DFT results

Crystal, Space group, Functional, Result
LiCuO₂, No. 166, HSE06+D3, mean atomic volume 8.2 Å3/atom
Cs2ThCl6, P-3m1, r2SCAN+rVV10, density ρ 4.01 g cm⁻³; formation energy ΔEcp relative to the most competing phases -80 meV/atom; atomisation energy per atom 4.32 eV atom⁻¹